mBEEF run on Hf3MnIr2 (#123), (110) surface, 9.2 Å film finished: work function = 4.1 eV
r²SCAN-L run on CoAuSn6 (#148), substitutional nickel on the cobalt site, 1 in 4 (remark: doubtful: it includes the strain energy of another functional's geometry) finished: substitutional energy = -0.6 eV
PBEsol run on Ti3Rh2Pd (#123) finished: calculated VBM–CBM gap = 0.0 eV
HSE06 run on Ti4CSb2, thin (001)-oriented layer, about 14 Å thick (on the ordered crystal's own axes), with Sc for the outermost Ti finished: work function = 3.2 eV
PBEsol run on Co2Pd3Pt5Cu6 (#1) finished: ΔE_f = 0.0 eV/atom
N12 run on MgCrGaS4 (#74), substitutional bromine on the sulfur site (next to 1 Cr, 2 Ga and 1 Mg), 1 in 16 (remark: doubtful: the moment doesn't fit the electron count, so bands are partly filled on this k-mesh) finished: total magnetic moment per cell = 11.34 μB, maximum spin magnetic moment on a single atom = 2.809 μB
PBEsol run on Ca3GeS4 (#25), substitutional tellurium on the sulfur site (next to 2 Ca and 4 Ge), 1 in 16 finished: substitutional energy = 0.9 eV
optB88-vdW run on InAlTe3 (R3m), sheet, 2 layers finished: calculated VBM–CBM gap = 0.0 eV